DFT results

NbSe2(0001) on AgAlSe2(110), coincidence cell 3 by r²SCAN+rVV10 with HSE06 band edges (remark: this method failed a lab check: a barrier's change between two metals on one substrate) => electron barrier height 1.58 eV, hole barrier height 0.730 eV
Im-3m Nb(110) on Fm-3m TiC(100), fit 2 by r²SCAN+rVV10 => interface separation energy 3.86 J m⁻², closest atomic contact across the interface 2.17 angstrom, contact potential difference Φ(Nb) − Φ(TiC) 0.0605 eV
β-AlGaO3/β-Ga2O3 heterostructure grown on β-Al0.75Ga1.25O3(−201) by a dielectric-dependent hybrid with spin–orbit coupling => conduction band offset ΔEc (positive if lower in β-AlGaO3) -0.859 eV, calculated band gap Eg of β-AlGaO3 6.28 eV, calculated band gap Eg of β-Ga2O3 5.21 eV
Si2N2O(110) on a t-HfO2(100) substrate, coincidence cell 2 by r²SCAN+rVV10 => interface separation energy 2.54 J m⁻², closest atomic contact across the interface 1.61 angstrom, interfacial dipole 1.50 eV
Ru(0001)/monolayer antimonene junction by r²SCAN+rVV10 with HSE06 band edges (remark: this method failed a lab check: a barrier's change between two contacts, against spectra) => electron barrier height 0.895 eV, hole barrier height 0.575 eV
Ta2O5(111)/SrGeO3(10-1) heterostructure by r²SCAN+rVV10 with HSE06 band edges => valence band offset ΔEv (positive if lower in SrGeO3) 0.639 eV, conduction band offset ΔEc (positive if lower in SrGeO3) 0.0564 eV
quaternary Heusler MnCoNiSn in F-43m by r2SCAN => theoretical density 8.78 g/cm^3, energy relative to competing phases -15 meV/atom, cohesive energy (E_coh) 4.16 eV per atom, density of states at the Fermi energy 0.21 per eV per atom
R-3c IrF3(10-14) on F-43m CdS(110) by r²SCAN+rVV10 => interface separation energy 2.04 J m⁻², closest atomic contact across the interface 2.16 angstrom, interfacial dipole 1.67 eV
YOF(0001) on a SnSe2(0001) substrate by r²SCAN+rVV10 => interface separation energy 0.367 J m⁻², closest atomic contact across the interface 3.28 angstrom, interfacial dipole 0.281 eV
PrMg(110) on a SrTiO3(110) substrate, coincidence cell 2 by r²SCAN+rVV10 => closest atomic contact across the interface 2.06 angstrom, interfacial dipole -0.382 eV
zinc-blende CdS by r2SCAN => K0 60 GPa [lab value: CdS (wurtzite, P63mc): bulk modulus = 62.6 GPa]
MgRh2O4(100)/RuAs2(101) heterostructure by r²SCAN+rVV10 with HSE06 band edges => valence band offset ΔEv (positive if lower in RuAs2) -0.591 eV, conduction band offset ΔEc (positive if lower in RuAs2) 1.53 eV